Simulation summary

Compound  Symmetry  System  Functional  WF [eV]  lab value
orthorhombic MnCoNi2  No. 47  (110) facet, 4.1-Å-thick slab  PBE  4.68  -
monoclinic Fe5Ni2  No. 12  (100) facet, 4.1-Å-thick slab  PBE  4.27  -
C54 TiSi2  -  (001) facet, 4.3-Å-thick slab  LDA  4.22  TiSi2 (Fddd): work function = 4 eV
hexagonal ZrWN2  No. 187  (11-20) facet, 7.3-Å-thick slab  PBEsol  2.90  -